First-principles data

1. Al2 Ba2 La8 O3 Sb2 (I4/mmm): r2SCAN+rVV10 surface energy of the most stable facet and termination 0.44 J m⁻², electron work function for the energetically most favorable surface orientation and termination 1.91 eV